hexagonal ScCuGe(10-10) surface in P-62m, #189 (16.7-Å-thick slab) was studied in vdW-DF, where its calculated band-gap energy equals 0.00 eV.
monoclinic Mg₂Pd₅Au₅ in C2/m, #12 was studied in SevenNet-l3i5 (machine-learned potential), where its shear modulus (VRH average) equals 36.97 GPa, its Young's modulus E in the Hill approximation equals 101.1 GPa, its Poisson's ratio from the Hill-averaged bulk and shear moduli equals 0.368, its longitudinal acoustic velocity (polycrystalline average) equals 3.690 km s⁻¹, its polycrystalline shear wave velocity equals 1.687 km s⁻¹ and its Debye temperature from elastic constants equals 221.6 K.
A neutral I vacancy in Y2CI2 in P-3m1 (45-atom cell, from the pure elements) was studied in PET-OMat-S+D3(BJ) (machine-learned potential), where its E_form equals 2.62 eV.
Within r²SCAN, Co_Fe in cubic Hf₂FeIr in Fm-3m, #225 (1-in-8 replacement) is found to have a cell parameter a of 6.431 Å, a mean dopant–neighbour distance over the 8 closest atoms of 2.796 Å and a per-atom volume change ΔV/V_0 of 0.067 %.
Si substituting for Ga in TaPt9Ga2 in P4/mmm (1 in 8) was studied in r²SCAN, where its cell parameter a equals 3.934 Å, its lattice parameter c equals 11.79 Å, its mean dopant–neighbour distance over the 12 closest atoms equals 2.784 Å and its per-atom volume change ΔV/V_0 equals 0.051 %.
orthorhombic MoPd₅(010) surface in Cmmm, #65 (17.4-Å-thick slab) was studied in MS-B86bl, where its work function φ equals 4.37 eV.
Within optB88-vdW, rhombohedral BaPdNiZn in R3m, #160 is found to have a density of states N(E) averaged over approximately E_F ± 0.4 eV of 0.569 states/eV per atom.
Within PBEsol, monoclinic In₂Al₃P₂As₃(100) surface in C2, #5 (13.6-Å-thick slab) is found to have a valence band maximum below the vacuum level of 4.74 eV.
hexagonal Hf₂CBi(11-20) surface in P6₃/mmc, #194 (3.4-Å-thick slab) was studied in AM05, where its work function φ equals 4.21 eV.
Within rVV10, a sheet of ZrV2Te6 in C2/m (1 layer) is found to have a formation energy of -0.30 eV atom⁻¹.
orthorhombic BaCuAuP₄ in Fdd2, #43 was studied in PBEsol, where its V/N equals 21.0 Å³ per atom.
Within PBEsol, Sc_Zr (site 2 of 2) in monoclinic Hf₄Zr₃N₈ in C2/m, #12 (1-in-6 replacement) is found to have a density of states N(E) averaged over approximately E_F ± 0.4 eV of 0.202 states/eV per atom.
The (010) surface of Ti2Ru in Cmcm (19.8 Å film) was studied in PBEsol, where its work function φ equals 4.49 eV.
Ag_Ir in tetragonal IrCoSi in P4/nmm, #129 (1-in-8 replacement) was studied in PBEsol+DMFT, where its maximum long-time d-shell magnetic moment in the paramagnetic phase equals 0.296 Bohr magnetons and its max. d-shell μ_inst equals 1.398 Bohr magnetons.
Within r²SCAN+SOC, the (100) surface of ZrVAg in P4/nmm (10.7 Å film) is found to have a work function φ of 3.57 eV.
The (100) surface of CsNaPtAs2 in Cmcm (13.6 Å film) was studied in PBEsol, where its valence band maximum below the vacuum level equals 2.62 eV.